orthorhombic SnSi₂CGe₂ [Imm2] | DFT-PBE | cell volume per atom: 20 Å3/atom